Task: estimate the DFT-LDA result for Pt3Ni7 (Pmm2).
Answer: computed band gap 0.0 eV